Calculated properties

Calculations on the (20-25)[1-210] symmetric tilt grain boundary in hcp Ti with PBEsol + Landauer transport (remark: the same calculation in r2SCAN missed its lab check) yield a specific resistance of 1.52 fΩ m², a mean electron reflection probability of 50.8 % and a Landauer conductance per area of 0.3351 ×10¹⁵ S/m².

With LAK + Landauer transport, we obtain for the Mo-Mo contact between bcc (001) faces with interfacial C at 6.7 at/nm² (listed from the bottom up, close-packed rows parallel) (remark: the same calculation in r2SCAN missed its lab check on sharp joins of pure metals; an idealized interface) a specific resistance of 1.01 fΩ m², a mean electron reflection probability of 54.9 % and a Landauer conductance per area of 0.5447 ×10¹⁵ S/m².